Simulation summary

When ordered Hf₁.₅Zr₁.₅N₂O₃ (space group Cm) is calculated with GGA-PBE (remark: doubtful: it includes the strain energy of another functional's geometry), the ΔHf is -2.77 eV per atom.
When a sheet of Pt1 S2 Se2 Zr1 is calculated with MS2, the average electron effective mass is 0.41 m_0.
We ran WC on a sheet of O4 Ti1 V1 and found that its magnetic moment is 0.17 μB/atom.
We ran WC on TaWMoP3 (space group P3m1) and found that its D(E) averaged from about 0.2 eV below to about 0.2 eV above EF is 0.442 states/eV per atom.